Computed values

| Crystal | Space group | Case | Functional | Remark | Result |
|---|---|---|---|---|---|
| intermetallic FePd2Ni5 | No. 139 | pressure: 1.5 GPa | r2SCAN meta-GGA | - | 589 nm reflectivity 72.89 %; 589 nm refractive index 2.200; 589 nm extinction coefficient 4.713; 193 nm refractive index 1.101; 193 nm extinction coefficient 1.853 |
| Ta2Cr3C2N3 | No. 156 | - | SCAN+rVV10 | - | volume per atom 9.3 Å^3/atom |
| Sc3Ga2N5 (scandium gallium nitride) | No. 119 | - | HSE06 hybrid DFT | - | calculated lowest direct bandgap 3.236 eV |
| intermetallic Nb3Cu5 | No. 123 | - | SevenNet-l3i5 (machine-learned potential) | doubtful: it relaxed to a cell whose proportions differ from the given one's by over 8% | lowest ω_opt(Γ) (< 0 if imaginary) 60.81 cm-1 |